amorphous In-Ga oxide (In:Ga = 2:1), O atom (bonded to 2 In and 1 Ga at 1.83 to 2.19 Å), defect-free, quenched sample 3; r²SCAN (remark: such values missed their lab check; a learned potential made the glass); quadrupole coupling C_Q of ¹⁷O: 5.31 MHz; field-gradient asymmetry η: 0.38
amorphous Ga-Zn-O with Ga:Zn = 1:1, O atom (bonded to 2 Ga and 1 Zn; 2.97 Å from the defect) at an O vacancy holding two H (charge 0; as two H on metals; the missing O was bonded to 2 Ga and 1 Zn; nearest metals Ga at 1.7 Å, Ga at 2.9 Å, Ga at 3.1 Å, Zn at 3.6 Å and Ga at 3.7 Å); HSE06 on r2SCAN geometries (remark: such values missed their lab check; a learned potential made the glass; includes a lasting rearrangement of the glass); quadrupole coupling C_Q of ¹⁷O: 5.30 MHz